First-principles data

| formula | space group | method | elastic constant (C11) [GPa] | elastic constant (C12) [GPa] | elastic constant (C13) [GPa] | elastic constant (C33) [GPa] | elastic constant (C44) [GPa] | elastic constant (C66) [GPa] |
|---|---|---|---|---|---|---|---|---|
| Al7AuBa2 | P4mm | r²SCAN | 104 | 26.4 | 46.8 | 97.5 | 43.7 | 37.0 |